* H_O substitution in amorphous HfO2 and amorphous SiO2 stacked between TiN(001) electrodes with 1.7 more O atoms per nm², 10.9 Å from the electrode's outer plane at interface 1 (with the amorphous HfO2) and 1.3 Å from the boundary between the oxides, in the amorphous HfO2, at a site bonded to 3 Hf, 8.6×10¹³ per cm²: r2SCAN (remark: one site in one model; includes a wider rearrangement of the stack; a lone defect's would differ; not checked against measurements) defect formation energy at the electrode Fermi level, referenced to H2 and O2 molecules 6.09 eV
* Si on Hf's site in a stack of amorphous HfO2 between TiN(001) electrodes, 3.1 Å from the electrode's outer plane at interface 1, in the amorphous HfO2, at a site bonded to 1 N + 5 O, 8.6×10¹³ per cm²: LAK (remark: one site in one model; the defect moves or rebonds away from this site; includes a wider rearrangement of the stack; not checked against measurements) formation energy with electrons exchanged at the electrode Fermi level and atoms exchanged with silicon and hcp hafnium 2.87 eV
* substitutional Sr_Al in the a-Al2O3-based stack between Mo(110) electrodes, O excess 6.2 nm⁻², 2.4 Å from the outermost electrode plane at interface 1, site bonded to 5 O, 8.9×10¹³ cm⁻²: LAK (remark: one site in one model; not checked against measurements) formation energy at the electrode's Fermi level (against fcc Sr and fcc Al) 1.90 eV
* interstitial O atom in a symmetric Ru(0001)/amorphous Al2O3/Ru(0001) structure, 3.6 Å from the outermost electrode plane at interface 1, in a-Al2O3, 10.5×10¹³ cm⁻²: r2SCAN (remark: one site in one model; the defect moves or rebonds away from this site; includes a wider rearrangement of the stack; only one void was searched; not checked against measurements) E_f(EF,electrode) relative to molecular O2 -3.12 eV
* N on O's site in a stack of amorphous SiO2 between TaN(001) electrodes with 4.0 more O per nm², in amorphous SiO2, 9.5 Å from the outermost electrode layer at interface 1, site with 2 Si nearest neighbours, areal density 8.0×10¹³ cm⁻²: HSE06 (remark: one site in one model; not checked against measurements) defect formation energy at the electrode Fermi level, referenced to N2 and O2 molecules 5.25 eV